Simulation summary

According to ωB97M-V//ωB97X-D3(BJ), the gas-phase dissociation Al(iBu)3⁺ → Al(iBu)2⁺ + iBu (remark: not checked against measurements) has a dissociation energy at 0 K of 1.02 eV.
At the r²SCAN+rVV10 level, the reaction OH* + CF3C2H4SH → C3H4F3S* + H2O on amorphous SiO2 with 4.1 OH per nm² (1.45 nm² cell) (remark: not checked against measurements; one patch of a glass that a learned potential made; the slab has a lower form) shows a reaction energy (from the separated reactants to the adsorbed products) of 0.13 eV, a reaction energy (from the separated reactants to the separated products) of 0.35 eV and a desorption energy of the gaseous product of 0.22 eV.